Relaxed structures from a DFT study of interstitial Cu in Mg3CdTe4 (P-43m)

They can include metastable forms and reference structures, such as a clean host or a free molecule. Learned potentials proposed many of the starting structures, and made any amorphous part.

A periodic cell (Cd6CuMg18Te24, charge +1), relaxed in r2SCAN+rVV10 with forces of up to 0.11 eV/Å left:
49
Lattice="6.4584 -6.4584 6.4584 6.4584 -6.4584 -6.4584 6.4584 12.9167 0" pbc="T T T"
Te 8.125 -4.787 -4.795
Te 11.248 -1.668 -4.796
Te 11.283 4.837 -4.796
Mg 9.688 -6.508 -3.235
Mg 6.403 -3.218 -3.236
Cu 9.703 -3.25 -3.228
Mg 9.689 0.06 -3.241
Mg 12.914 3.228 -3.22
Mg 9.674 6.469 -3.216
Te 11.254 -4.796 -1.666
Te 8.131 -1.663 -1.68
Te 4.834 1.625 -1.654
Te 11.286 -11.258 -1.623
Te 1.648 -1.638 -1.623
Te 14.557 -1.63 -1.631
Te 11.286 1.636 -1.628
Te 8.095 4.802 -1.626
Te 14.547 4.82 -1.634
Te 11.28 8.093 -1.631
Mg 3.229 3.228 -0.051
Cd 12.966 -6.502 0.04
Mg 9.685 -3.229 0.045
Mg 16.159 -3.202 0.001
Cd 6.426 0.031 0.032
Cd 12.93 0.009 0.001
Mg 9.708 3.234 0.007
Mg 16.122 3.224 0.005
Cd 12.905 6.446 -0.004
Cd 6.511 6.496 -0.042
Mg 9.675 9.662 0.006
Te 11.255 -8.074 1.62
Te 8.081 -4.832 1.626
Te 14.542 -4.791 1.617
Te 4.828 -1.655 1.618
Te 11.29 -1.626 1.627
Te 8.109 1.624 1.623
Te 11.286 4.824 1.646
Te 14.546 1.638 1.651
Te 8.091 8.08 1.665
Mg 9.668 -6.451 3.227
Mg 6.461 -3.239 3.219
Mg 12.909 -3.213 3.224
Mg 9.705 0.001 3.222
Mg 6.507 3.228 3.227
Mg 12.914 3.23 3.24
Mg 9.705 6.454 3.243
Te 8.09 -1.626 4.797
Te 11.27 1.631 4.839
Cd 12.869 6.412 6.415

A periodic cell (Cd6CuMg18Te24, charge -1), relaxed in r2SCAN+rVV10:
49
Lattice="6.4584 -6.4584 6.4584 6.4584 -6.4584 -6.4584 6.4584 12.9167 0" pbc="T T T"
Te 7.946 -4.908 -4.887
Te 11.294 -1.376 -4.819
Te 8.103 1.664 -4.767
Te 11.191 4.78 -4.847
Mg 9.851 -6.227 -3.235
Mg 6.422 -3.297 -3.247
Mg 9.725 0.112 -3.157
Mg 12.927 3.297 -3.241
Mg 9.651 6.449 -3.249
Te 14.365 -1.805 -1.819
Te 8.156 -7.996 -1.717
Te 8.186 -1.734 -1.717
Te 4.825 1.543 -1.657
Te 17.643 1.625 -1.684
Te 11.348 1.71 -1.581
Te 8.07 4.833 -1.614
Te 11.244 8.064 -1.632
Te 11.334 -4.845 -1.346
Mg 16.006 -3.176 -0.081
Cd 13.002 -0.092 -0.102
Cd 19.228 -0.04 -0.051
Cd 6.491 -6.457 -0.037
Mg 3.228 -3.215 -0.015
Cd 6.712 -0.057 -0.039
Mg 16.094 3.248 -0.044
Mg 9.722 3.279 0.026
Cd 6.498 6.586 -0.037
Cd 13.011 -6.559 0.12
Mg 9.703 -3.208 0.124
Mg 3.365 3.21 0.228
Cu 4.513 1.046 1.048
Te 4.869 -1.664 1.586
Te 8.222 1.624 1.648
Te 14.53 1.619 1.593
Te 11.296 4.891 1.641
Te 11.244 -8.156 1.65
Te 8.037 -4.808 1.672
Te 11.304 -1.566 1.681
Te 8.117 8.15 1.653
Mg 5.751 2.618 2.63
Mg 9.652 -6.481 3.199
Mg 12.878 -3.229 3.248
Mg 12.899 3.228 3.182
Mg 6.444 -3.216 3.295
Mg 9.691 -0.015 3.316
Mg 9.563 6.377 3.269
Te 11.263 1.705 4.824
Te 14.511 4.815 4.815
Te 8.162 -1.723 4.91

A periodic cell (Cd6CuMg18Te24, atomic moments summing to 0.5 μB), relaxed in r2SCAN+rVV10:
49
Lattice="6.4584 -6.4584 6.4584 6.4584 -6.4584 -6.4584 6.4584 12.9167 0" pbc="T T T"
Te 8.093 -4.822 -4.832
Te 11.284 -1.636 -4.828
Te 8.102 1.634 -4.798
Te 11.271 4.81 -4.824
Mg 9.677 -6.451 -3.215
Mg 6.458 -3.234 -3.227
Cu 9.7 -3.245 -3.229
Mg 12.914 -3.223 -3.22
Mg 9.699 0 -3.222
Mg 12.911 3.229 -3.23
Mg 9.695 6.458 -3.231
Te 1.656 -1.657 -1.656
Te 8.112 4.806 -1.652
Te 4.83 -4.821 -1.63
Te 11.289 -4.826 -1.619
Te 8.097 -1.635 -1.633
Te 14.55 -1.635 -1.633
Te 4.812 1.647 -1.646
Te 11.286 1.63 -1.627
Te 14.543 4.824 -1.631
Cd 12.952 -6.502 0.039
Mg 3.24 -3.224 0.007
Mg 9.688 -3.228 0.002
Mg 16.137 -3.234 0.004
Cd 6.431 0.032 0.035
Cd 12.931 0.003 0.003
Mg 3.231 3.231 -0.007
Mg 9.695 3.231 0.005
Mg 16.139 3.229 0.003
Cd 6.493 6.489 -0.047
Cd 12.906 6.452 0.001
Te 8.089 -4.821 1.622
Te 11.285 -1.634 1.625
Te 14.555 1.634 1.641
Te 8.095 1.657 1.65
Te 11.277 4.829 1.641
Te 8.099 8.113 1.636
Te 11.269 -8.107 1.653
Te 4.809 -1.627 1.662
Mg 9.68 -6.451 3.224
Mg 6.46 -3.228 3.224
Mg 12.914 -3.224 3.227
Mg 9.691 0.004 3.217
Mg 12.914 3.227 3.224
Mg 9.68 6.468 3.227
Te 4.811 -4.803 4.809
Te 8.112 -1.644 4.806
Te 11.263 1.648 4.808
Cd 12.889 6.417 6.408

A periodic cell (Cd6CuMg18Te24, charge +2, atomic moments summing to 0.7 μB), relaxed in r2SCAN+rVV10 with forces of up to 0.12 eV/Å left:
49
Lattice="6.4584 -6.4584 6.4584 6.4584 -6.4584 -6.4584 6.4584 12.9167 0" pbc="T T T"
Te 8.141 -4.768 -4.786
Te 11.236 -1.685 -4.786
Te 11.289 4.848 -4.783
Mg 9.673 0.075 -3.253
Mg 9.702 -6.525 -3.246
Mg 6.378 -3.215 -3.246
Cu 9.701 -3.244 -3.223
Mg 12.913 3.228 -3.213
Mg 9.663 6.469 -3.208
Te 11.25 -4.786 -1.665
Te 8.13 -1.672 -1.679
Te 4.839 1.618 -1.661
Te 11.288 -11.248 -1.614
Te 8.092 -8.09 -1.633
Te 1.657 -1.639 -1.612
Te 14.556 -1.629 -1.628
Te 11.28 1.628 -1.628
Te 8.093 4.79 -1.618
Te 11.28 8.089 -1.625
Mg 3.232 3.23 -0.096
Cd 6.531 6.513 -0.063
Cd 12.972 -6.509 0.046
Mg 16.16 -3.197 0.009
Cd 6.418 0.032 0.034
Cd 12.935 0.015 -0.007
Mg 9.71 3.23 0.012
Mg 16.121 3.229 0.01
Cd 12.902 6.438 -0.008
Mg 9.677 9.656 0.014
Mg 9.685 -3.227 0.053
Te 11.249 -8.067 1.617
Te 8.077 -4.836 1.628
Te 14.534 -4.782 1.611
Te 4.835 -1.664 1.615
Te 11.296 -1.618 1.629
Te 8.115 1.614 1.615
Te 14.539 1.638 1.654
Te 11.291 4.824 1.652
Te 8.084 8.071 1.678
Mg 9.668 -6.453 3.223
Mg 6.463 -3.238 3.217
Mg 12.908 -3.216 3.219
Mg 9.705 0.005 3.218
Mg 6.534 3.218 3.215
Mg 12.912 3.229 3.251
Mg 9.714 6.455 3.251
Te 8.085 -1.617 4.791
Te 11.263 1.632 4.85
Cd 12.852 6.395 6.396

A periodic cell (Cd6CuMg18Te24, charge +1), relaxed in r2SCAN+rVV10:
49
Lattice="6.4584 -6.4584 6.4584 6.4584 -6.4584 -6.4584 6.4584 12.9167 0" pbc="T T T"
Te 8.1 -4.811 -4.824
Te 11.283 -1.639 -4.825
Te 11.303 4.811 -4.816
Cu 9.806 -3.339 -3.359
Mg 9.713 -6.485 -3.261
Mg 9.701 0.066 -3.254
Mg 6.378 -3.25 -3.245
Mg 12.939 3.213 -3.23
Mg 9.686 6.438 -3.24
Te 8.126 -8.104 -1.664
Te 11.281 -4.812 -1.657
Te 8.15 -1.699 -1.725
Te 14.579 -1.656 -1.657
Te 4.84 1.605 -1.654
Te 1.674 -1.667 -1.639
Te 11.303 1.626 -1.635
Te 8.111 4.777 -1.644
Te 11.278 8.059 -1.629
Cd 6.569 6.514 -0.083
Cd 12.994 -6.548 0.04
Mg 9.694 -3.237 0.04
Mg 16.167 -3.227 -0.009
Cd 6.478 -0.022 -0.035
Cd 12.949 -0.024 -0.032
Mg 3.256 3.209 -0.032
Mg 9.716 3.209 0.009
Mg 16.142 3.207 -0.017
Cd 12.936 6.413 -0.031
Mg 9.706 9.655 0.015
Te 11.255 -8.084 1.612
Te 8.079 -4.837 1.612
Te 14.537 -4.804 1.609
Te 4.858 -1.644 1.605
Te 11.291 -1.622 1.616
Te 8.104 1.598 1.606
Te 14.566 1.605 1.614
Te 11.322 4.795 1.628
Te 8.12 8.062 1.659
Mg 9.667 -6.448 3.216
Mg 6.472 -3.239 3.215
Mg 12.896 -3.224 3.214
Mg 9.708 0 3.22
Mg 6.503 3.215 3.201
Mg 12.947 3.198 3.217
Mg 9.737 6.421 3.224
Te 4.847 -4.825 4.821
Te 8.117 -1.65 4.799
Te 11.294 1.622 4.827
Cd 12.872 6.364 6.372

A periodic cell (Cd6CuMg18Te24, charge +1), relaxed in r2SCAN+rVV10 with forces of up to 0.11 eV/Å left:
49
Lattice="6.4584 -6.4584 6.4584 6.4584 -6.4584 -6.4584 6.4584 12.9167 0" pbc="T T T"
Te 8.103 -4.826 -4.838
Te 11.28 -1.658 -4.839
Te 11.324 4.789 -4.82
Cu 10.03 -3.583 -3.587
Mg 6.416 -3.241 -3.261
Mg 9.679 0.023 -3.267
Mg 9.682 -6.544 -3.244
Mg 12.94 3.173 -3.234
Mg 9.711 6.421 -3.243
Te 11.281 -4.823 -1.674
Te 1.708 -1.687 -1.671
Te 8.121 -1.678 -1.712
Te 11.295 1.594 -1.653
Te 8.136 4.749 -1.664
Te 11.298 8.058 -1.655
Te 14.599 -1.648 -1.648
Te 4.852 1.612 -1.646
Te 14.566 4.773 -1.647
Mg 3.226 3.219 -0.086
Cd 6.591 6.489 -0.11
Cd 13.001 -6.556 0.022
Mg 9.694 -3.227 -0.011
Mg 16.187 -3.238 -0.02
Cd 6.492 -0.031 -0.025
Cd 12.951 -0.021 -0.027
Mg 9.739 3.195 0.001
Mg 16.154 3.185 -0.012
Cd 12.94 6.431 -0.03
Mg 9.723 9.639 0.003
Te 11.264 -8.093 1.6
Te 8.111 -4.84 1.592
Te 14.549 -4.811 1.588
Te 4.845 -1.653 1.606
Te 11.305 -1.648 1.598
Te 8.115 1.612 1.601
Te 14.581 1.59 1.624
Te 11.332 4.791 1.62
Te 8.133 8.045 1.647
Mg 9.703 -6.438 3.209
Mg 6.47 -3.26 3.177
Mg 12.905 -3.244 3.204
Mg 9.725 -0.005 3.179
Mg 6.538 3.23 3.212
Mg 12.956 3.189 3.208
Mg 9.755 6.419 3.22
Te 4.869 -4.833 4.818
Te 8.111 -1.644 4.752
Te 11.303 1.606 4.813
Cd 12.89 6.315 6.34

A periodic cell (Cd6CuMg18Te24, atomic moments summing to 0.5 μB), relaxed in r2SCAN+rVV10 with forces of up to 0.12 eV/Å left:
49
Lattice="6.4584 -6.4584 6.4584 6.4584 -6.4584 -6.4584 6.4584 12.9167 0" pbc="T T T"
Te 8.135 -4.796 -4.833
Te 11.304 -1.624 -4.819
Te 8.114 1.67 -4.84
Te 11.31 4.868 -4.834
Mg 9.746 -6.423 -3.252
Mg 6.497 -3.191 -3.253
Mg 9.715 0.037 -3.252
Mg 12.94 -3.192 -3.217
Mg 12.954 3.277 -3.245
Mg 9.712 6.509 -3.248
Te 8.157 -8.069 -1.671
Te 4.843 -4.764 -1.67
Te 8.14 -1.607 -1.66
Te 4.839 1.668 -1.66
Te 11.313 1.675 -1.672
Te 8.125 4.845 -1.679
Te 11.321 -4.793 -1.631
Te 14.568 -1.581 -1.615
Cd 6.544 -6.373 -0.086
Mg 9.716 3.26 -0.054
Mg 9.722 -9.662 -0.011
Cd 12.944 -6.437 -0.007
Mg 3.245 -3.194 -0.02
Mg 9.726 -3.183 -0.008
Mg 16.176 -3.194 0
Cd 0.044 0.033 -0.004
Cd 6.484 0.02 -0.037
Mg 3.257 3.258 -0.016
Cd 12.919 0.102 0.052
Cd 6.566 6.435 0.067
Te 11.311 -8.06 1.621
Te 8.135 -4.777 1.622
Te 4.856 -1.614 1.609
Te 11.291 -1.579 1.644
Te 8.144 1.696 1.641
Te 11.313 4.888 1.559
Te 14.57 1.721 1.662
Te 8.156 8.13 1.663
Mg 9.706 -6.437 3.215
Mg 6.483 -3.204 3.212
Mg 12.924 -3.196 3.206
Mg 9.714 0.044 3.25
Mg 12.865 3.297 3.224
Mg 9.741 6.464 3.23
Cu 9.792 3.281 3.355
Te 8.095 -8.063 4.809
Te 4.863 -4.806 4.823
Te 8.112 -1.605 4.814
Te 11.339 1.637 4.87

A periodic cell (Cd6CuMg18Te24, atomic moments summing to 0.4 μB), relaxed in r2SCAN+rVV10:
49
Lattice="6.4584 -6.4584 6.4584 6.4584 -6.4584 -6.4584 6.4584 12.9167 0" pbc="T T T"
Te 8.042 -4.849 -4.807
Te 8.141 1.608 -4.84
Te 11.341 4.842 -4.783
Te 11.246 -1.665 -4.66
Mg 13.004 3.127 -3.308
Mg 9.664 -6.46 -3.209
Mg 6.469 -3.214 -3.194
Mg 6.617 3.24 -3.211
Mg 9.78 6.522 -3.225
Mg 12.947 -3.22 -3.14
Mg 9.707 0.047 -3.141
Te 8.263 4.816 -1.663
Te 4.84 -4.766 -1.583
Te 11.288 -4.848 -1.608
Te 1.709 -1.608 -1.605
Te 8.077 -1.597 -1.594
Te 14.577 -1.597 -1.59
Te 4.813 1.675 -1.649
Te 11.32 1.669 -1.581
Te 14.544 4.785 -1.648
Cd 5.832 5.842 -0.626
Mg 9.705 -9.684 -0.01
Cd 12.937 -6.461 0.017
Mg 9.669 -3.238 0.003
Cd 12.966 0.047 0.024
Cd 12.902 6.425 -0.035
Mg 16.171 -3.158 0.06
Cd 6.421 -0.014 0.056
Mg 3.215 3.24 0.137
Mg 9.745 3.255 0.065
Mg 9.574 9.582 0.103
Te 7.877 7.881 1.446
Te 11.311 -8.099 1.631
Te 8.086 -4.845 1.616
Te 4.766 -1.651 1.642
Te 8.049 1.674 1.621
Te 11.28 -1.644 1.661
Te 14.588 1.665 1.668
Te 11.297 4.877 1.686
Mg 9.58 6.546 3.148
Mg 9.7 -6.453 3.2
Mg 6.436 -3.255 3.192
Mg 9.705 0.153 3.227
Mg 12.985 3.313 3.234
Cu 10.72 -2.201 4.234
Te 8.12 -1.653 4.779
Te 11.264 1.806 4.789
Te 11.258 8.087 4.792
Cd 12.896 6.441 6.408

A periodic cell (Cd6CuMg18Te24, charge -1), relaxed in r2SCAN+rVV10 with forces of up to 0.12 eV/Å left:
49
Lattice="6.4584 -6.4584 6.4584 6.4584 -6.4584 -6.4584 6.4584 12.9167 0" pbc="T T T"
Te 8.152 1.576 -4.907
Te 11.318 4.759 -4.852
Te 8.053 -4.786 -4.772
Te 11.205 -1.615 -4.756
Cu 10.638 -4.158 -4.158
Mg 9.815 -6.573 -3.368
Mg 12.974 3.17 -3.268
Mg 9.694 6.388 -3.275
Mg 6.514 -3.136 -3.14
Mg 9.547 -0.079 -3.125
Te 4.873 1.55 -1.869
Te 8.142 -8.125 -1.703
Te 1.688 -1.688 -1.66
Te 14.558 -1.716 -1.689
Te 11.316 1.591 -1.713
Te 8.115 4.729 -1.675
Te 11.292 8.029 -1.718
Te 11.223 -4.791 -1.591
Te 7.891 -1.475 -1.467
Cd 6.49 -6.49 -0.075
Mg 16.189 -3.273 -0.059
Mg 9.574 -3.125 -0.074
Cd 12.931 -0.045 -0.069
Mg 3.373 3.067 -0.102
Mg 16.162 3.17 -0.062
Cd 12.932 -6.512 -0.046
Cd 0.063 -0.058 -0.003
Mg 9.788 3.194 -0.046
Cd 6.493 6.336 0
Mg 9.704 9.56 -0.04
Cd 5.59 0.82 0.855
Te 11.302 -8.175 1.564
Te 8.107 -4.866 1.562
Te 4.879 -1.895 1.595
Te 11.318 -1.668 1.571
Te 8.328 1.548 1.582
Te 14.574 1.579 1.587
Te 11.356 4.788 1.603
Te 8.122 7.98 1.622
Mg 9.695 -6.522 3.104
Mg 12.954 -3.29 3.099
Mg 6.569 3.052 3.095
Mg 6.527 -3.324 3.237
Mg 9.766 -0.087 3.238
Mg 12.958 3.169 3.212
Mg 9.736 6.371 3.221
Te 8.149 -1.709 4.826
Te 11.356 1.56 4.829
Te 11.325 8.007 4.82

A periodic cell (Cd6CuMg18Te24, charge -1), relaxed in r2SCAN+rVV10 with forces of up to 0.15 eV/Å left:
49
Lattice="6.4584 -6.4584 6.4584 6.4584 -6.4584 -6.4584 6.4584 12.9167 0" pbc="T T T"
Cd 7.823 -7.792 -5.088
Te 7.864 -4.706 -4.94
Te 11.19 -1.615 -4.852
Te 11.172 5.033 -4.941
Mg 9.529 -6.442 -3.29
Mg 9.657 0.106 -3.289
Mg 12.95 3.398 -3.308
Mg 12.833 -3.185 -3.25
Mg 6.376 -3.145 -3.224
Mg 9.634 6.56 -3.235
Te 11.185 -4.797 -1.689
Te 14.446 -1.58 -1.654
Te 8.089 -1.549 -1.7
Te 4.779 1.693 -1.652
Te 11.262 1.763 -1.719
Te 8.034 4.869 -1.694
Te 11.254 -11.252 -1.62
Te 4.749 -4.725 -1.602
Te 8.022 -7.998 -1.466
Mg 9.655 3.32 -0.056
Mg 9.672 -9.657 0.014
Cd 12.842 -6.395 -0.027
Mg 3.108 -3.098 -0.016
Mg 9.652 -3.149 -0.045
Mg 16.095 -3.123 -0.03
Cd 6.485 0.08 -0.038
Cd 12.852 0.117 -0.039
Mg 3.131 3.258 -0.03
Cd 6.389 6.449 -0.027
Cd 6.383 -6.332 0.107
Cu 19.043 0.312 0.102
Te 11.221 -8.001 1.644
Te 8.066 -4.671 1.648
Te 14.489 -4.739 1.588
Te 4.876 -1.534 1.598
Te 11.223 -1.537 1.599
Te 8.073 1.746 1.609
Te 14.475 1.713 1.642
Te 11.175 4.893 1.641
Te 8.03 8.04 1.598
Mg 9.589 -6.398 3.223
Mg 12.838 -3.166 3.183
Mg 9.637 0.097 3.213
Mg 12.865 3.341 3.226
Mg 6.382 -3.154 3.26
Mg 9.625 6.526 3.267
Te 7.868 -7.858 4.802
Te 8.055 -1.543 4.805
Te 11.239 1.706 4.822

A periodic cell (Cd6CuMg18Te24, charge -1, atomic moments summing to 0.9 μB), relaxed in r2SCAN+rVV10 with forces of up to 0.10 eV/Å left:
49
Lattice="6.4584 -6.4584 6.4584 6.4584 -6.4584 -6.4584 6.4584 12.9167 0" pbc="T T T"
Te 11.309 4.733 -4.859
Te 8.107 -4.844 -4.815
Te 11.259 -1.682 -4.796
Te 8.173 1.549 -4.841
Cu 10.54 -4.11 -4.075
Mg 9.729 -6.609 -3.267
Mg 12.956 3.151 -3.275
Mg 9.73 6.39 -3.281
Mg 6.591 -3.159 -3.135
Mg 9.578 -0.163 -3.12
Te 4.84 1.604 -1.8
Te 4.876 -4.877 -1.72
Te 11.313 1.55 -1.712
Te 8.137 4.746 -1.706
Te 14.558 4.743 -1.652
Te 11.269 -4.836 -1.647
Te 14.596 -1.671 -1.642
Te 7.862 -1.446 -1.42
Mg 9.586 -3.147 -0.149
Mg 3.279 3.153 -0.12
Mg 9.759 3.179 -0.087
Mg 9.73 9.601 -0.078
Cd 12.94 -6.535 0.001
Mg 16.18 -3.316 -0.04
Cd 12.93 -0.04 -0.034
Mg 16.186 3.15 -0.044
Cd 6.501 6.389 -0.046
Cd 12.934 6.426 -0.044
Cd 6.491 12.822 -0.046
Cd 5.649 0.783 0.812
Te 11.318 -8.221 1.619
Te 8.155 -4.872 1.55
Te 4.836 -1.819 1.64
Te 11.311 -1.717 1.554
Te 8.25 1.62 1.626
Te 14.585 1.572 1.598
Te 11.319 4.77 1.585
Te 8.147 8.045 1.593
Mg 9.722 -6.539 3.13
Mg 12.985 -3.284 3.127
Mg 6.544 -3.333 3.198
Mg 9.763 -0.091 3.189
Mg 6.572 3.166 3.194
Mg 12.954 3.181 3.178
Mg 9.723 6.398 3.184
Te 8.126 -1.685 4.77
Te 11.326 1.59 4.763
Te 14.609 4.761 4.76
Te 11.325 8.023 4.776

A periodic cell (Cd6CuMg18Te24, atomic moments summing to 0.5 μB), relaxed in r2SCAN+rVV10 with forces of up to 0.11 eV/Å left:
49
Lattice="6.4584 -6.4584 6.4584 6.4584 -6.4584 -6.4584 6.4584 12.9167 0" pbc="T T T"
Te 8.144 1.561 -4.889
Te 8.13 -4.823 -4.796
Te 11.244 -1.695 -4.792
Te 11.34 4.768 -4.849
Cu 10.642 -4.202 -4.176
Mg 9.72 -6.642 -3.258
Mg 12.953 3.142 -3.268
Mg 9.721 6.405 -3.275
Mg 6.559 -3.145 -3.149
Mg 9.561 -0.13 -3.146
Te 4.815 1.617 -1.804
Te 11.235 -4.805 -1.665
Te 11.294 1.554 -1.717
Te 8.132 4.741 -1.692
Te 11.327 8.045 -1.717
Te 8.144 11.219 -1.678
Te 14.606 -1.656 -1.616
Te 14.547 4.735 -1.639
Te 7.87 -1.447 -1.452
Mg 3.251 3.176 -0.152
Mg 9.567 -3.13 -0.119
Mg 9.767 3.181 -0.069
Mg 9.701 9.569 -0.065
Cd 12.929 -6.503 -0.039
Mg 16.204 -3.289 -0.029
Cd 12.917 -0.022 -0.031
Mg 16.182 3.157 -0.034
Cd 6.521 6.353 -0.034
Cd 12.925 6.426 -0.042
Cd 6.52 12.836 -0.038
Cd 5.731 0.699 0.724
Te 8.145 -4.877 1.55
Te 11.329 -8.17 1.578
Te 4.817 -1.834 1.63
Te 11.309 -1.705 1.557
Te 8.256 1.62 1.639
Te 14.579 1.583 1.607
Te 11.328 4.767 1.601
Te 8.13 7.986 1.617
Mg 9.708 -6.538 3.13
Mg 12.968 -3.281 3.124
Mg 6.532 -3.335 3.19
Mg 9.771 -0.086 3.196
Mg 6.613 3.181 3.21
Mg 12.944 3.163 3.205
Mg 9.752 6.386 3.217
Te 4.889 -4.889 4.812
Te 8.09 -1.652 4.76
Te 11.337 1.547 4.821

A periodic cell (Cd6CuMg18Te24, charge +2, atomic moments summing to 0.7 μB), relaxed in r2SCAN+rVV10 with forces of up to 0.10 eV/Å left:
49
Lattice="6.4584 -6.4584 6.4584 6.4584 -6.4584 -6.4584 6.4584 12.9167 0" pbc="T T T"
Te 8.105 -4.881 -4.87
Te 11.274 4.758 -4.867
Te 11.268 -1.651 -4.839
Te 8.046 1.584 -4.817
Mg 9.681 -6.507 -3.26
Mg 6.526 -3.277 -3.252
Mg 12.921 3.194 -3.268
Mg 9.684 -0.028 -3.242
Mg 9.703 6.35 -3.235
Te 11.22 -4.819 -1.664
Te 8.084 -1.647 -1.654
Te 4.797 1.597 -1.654
Te 11.253 1.651 -1.658
Te 8.073 4.78 -1.651
Te 14.512 4.815 -1.668
Te 11.245 8.098 -1.712
Te 14.55 -1.657 -1.633
Cd 12.97 -6.376 -0.159
Cd 12.787 -0.095 -0.129
Mg 16.095 3.189 -0.113
Mg 16.101 -3.288 -0.003
Mg 9.667 -3.216 -0.001
Cd 6.452 -0.017 -0.033
Cd 19.249 0.064 0.04
Mg 3.229 3.211 -0.016
Mg 9.651 3.203 0.004
Cd 6.438 6.414 -0.039
Cd 12.89 6.45 -0.049
Mg 9.697 9.627 0.021
Te 11.268 -8.154 1.61
Te 8.051 -4.831 1.582
Te 4.817 -1.652 1.599
Te 8.051 1.612 1.623
Te 11.255 4.829 1.583
Te 8.068 8.046 1.604
Te 11.266 -1.626 1.655
Te 14.561 1.628 1.667
Cu 9.394 -9.367 2.928
Mg 9.657 -6.406 3.166
Mg 12.888 -3.256 3.219
Mg 6.441 -3.242 3.186
Mg 9.634 -0.005 3.221
Mg 6.437 3.222 3.214
Mg 12.789 3.207 3.193
Mg 9.654 6.42 3.19
Te 8.072 -1.685 4.807
Te 11.249 1.601 4.824
Te 14.55 4.775 4.807
Te 11.256 8.068 4.762

A periodic cell (Cd6CuMg18Te24, charge +2, atomic moments summing to 0.7 μB), relaxed in r2SCAN+rVV10 with forces of up to 0.13 eV/Å left:
49
Lattice="6.4584 -6.4584 6.4584 6.4584 -6.4584 -6.4584 6.4584 12.9167 0" pbc="T T T"
Te 11.302 -1.701 -4.76
Te 11.319 4.783 -4.817
Te 8.069 -4.859 -4.746
Te 8.125 1.594 -4.727
Mg 9.708 6.442 -3.321
Mg 9.727 -6.453 -3.192
Mg 6.444 -3.262 -3.173
Mg 12.949 -3.298 -3.176
Mg 9.683 -0.094 -3.168
Mg 6.427 3.153 -3.2
Mg 12.868 3.245 -3.136
Te 8.157 -8.15 -1.636
Te 11.32 -4.863 -1.563
Te 8.089 -1.72 -1.559
Te 14.591 -1.698 -1.597
Te 11.323 1.535 -1.623
Te 4.843 1.622 -1.536
Te 8.196 4.849 -1.541
Te 11.226 7.956 -1.487
Mg 9.738 -9.715 0.027
Cd 6.672 -6.496 0.048
Mg 3.198 -3.174 0.022
Cd 6.482 -0.054 0.042
Cd 12.981 -0.053 0.024
Cd 0.034 -0.013 0.022
Mg 9.724 3.061 0.018
Cd 6.362 6.406 0.029
Cd 12.941 -6.492 0.079
Mg 9.752 -3.253 0.063
Mg 16.149 -3.287 0.059
Mg 3.197 3.198 0.062
Cu 9.534 6.499 0.103
Te 14.55 1.646 1.65
Te 11.263 4.837 1.574
Te 11.286 -8.128 1.707
Te 8.147 -4.822 1.716
Te 4.819 -1.663 1.67
Te 11.34 -1.636 1.7
Te 8.111 1.573 1.68
Te 8.126 8.028 1.688
Mg 9.726 -6.472 3.302
Mg 6.476 -3.223 3.264
Mg 9.708 -0.039 3.285
Mg 12.91 3.206 3.254
Mg 9.744 6.394 3.329
Te 14.532 4.809 4.825
Te 4.865 -4.845 4.853
Te 8.103 -1.652 4.882
Te 11.295 1.626 4.854

A periodic cell (Cd6CuMg18Te24, charge +1), relaxed in r2SCAN+rVV10 with forces of up to 0.16 eV/Å left:
49
Lattice="6.4584 -6.4584 6.4584 6.4584 -6.4584 -6.4584 6.4584 12.9167 0" pbc="T T T"
Te 8.104 -4.83 -4.814
Te 8.125 1.66 -4.805
Te 11.292 4.789 -4.826
Cu 9.449 3.513 -3.466
Mg 9.701 6.498 -3.251
Mg 9.718 -6.466 -3.239
Mg 6.466 -3.221 -3.244
Mg 9.704 -0.066 -3.241
Mg 12.995 3.224 -3.246
Te 4.835 -4.818 -1.66
Te 11.279 -4.779 -1.655
Te 14.552 -1.619 -1.654
Te 4.818 1.643 -1.651
Te 11.253 1.678 -1.713
Te 8.12 -8.086 -1.645
Te 8.095 -1.639 -1.642
Te 8.109 4.82 -1.645
Te 8.092 11.255 -1.644
Cd 12.85 -6.481 -0.078
Mg 16.149 -3.226 -0.067
Mg 9.705 -9.66 0.007
Cd 6.479 -6.443 -0.031
Mg 3.26 -3.225 -0.015
Mg 9.674 -3.227 0.006
Cd 6.458 0.011 -0.03
Cd 12.918 0.03 -0.039
Mg 3.225 3.218 -0.012
Mg 9.705 3.222 0.012
Cd 6.382 6.556 0.037
Te 11.292 -8.064 1.648
Te 8.085 -4.818 1.633
Te 4.838 -1.624 1.615
Te 11.295 -1.613 1.59
Te 8.098 1.63 1.605
Te 14.558 1.639 1.602
Te 4.849 4.799 1.602
Te 11.305 4.831 1.598
Te 8.138 8.078 1.611
Mg 9.669 -6.446 3.228
Mg 6.463 -3.208 3.217
Mg 12.87 -3.211 3.213
Mg 9.678 -0.018 3.185
Mg 6.493 3.226 3.207
Mg 12.927 3.237 3.185
Mg 9.719 6.435 3.212
Te 4.807 -4.801 4.806
Te 8.108 -1.621 4.826
Te 11.274 1.639 4.763
Cd 6.534 -6.368 6.36
